We ran DFT (PBEsol) on ordered RuSi$_{0.5}$Ge$_{0.5}$ [P2$_{1}$, no. 4] and found that its mean distance from the Ru site to its 13 nearest neighbours is 2.724 Å.